Au (space group Fm-3m), in shear on (110) along [1-10], other stresses relaxed by r2SCAN meta-GGA => interatomic distance of the Au-Au neighbours stretched most by the load at 14% strain in shear 3.055 angstrom, interatomic distance of the Au-Au neighbours stretched most by the load at 17.5% strain in shear 3.095 angstrom, interatomic distance of the Au-Au neighbours stretched most by the load at 21% strain in shear 3.136 angstrom, interatomic distance of the Au-Au neighbours stretched most by the load at 24.5% strain in shear 3.177 angstrom